{"formula": "pristine ruthenium (10-10) substrate", "case": "surface Ru atom (bonded to 12 Ru; 3.0 Å below the surface's top heavy atom; one of 8 alike)", "xc": "RPBE ΔSCF on r2SCAN+rVV10 geometries", "core-level Ru 3d5/2 binding energy (from the Fermi level, calibrated to one measured line) [eV]": 280.07, "core-level Ru 3d5/2 binding-energy shift (relative to the substrate's own line) [eV]": 0.08}